DFT results

| crystal | space group | system | method | remark | result |
|---|---|---|---|---|---|
| rock-salt NbC | - | point defect Sc_{Nb}, 1 in 16 | PBEsol | - | density of states within about 0.4 eV of the Fermi level 0.354 states/eV per atom |
| Pt3Ni5 | P4/mmm | - | MACE-MPA-0 (machine-learned potential) | without LO-TO splitting | highest zone-center phonon 238 cm-1 |
| Nb4ZnC2P | Amm2 | - | r2SCAN | - | density of states within about 0.4 eV of the Fermi level 0.322 states/eV per atom |
| Pd5AuCu2 | I4/mmm | point defect Ag_{Cu}, 1 in 8 | PET-OMat-S (machine-learned potential) | - | substitution energy 0.18 eV |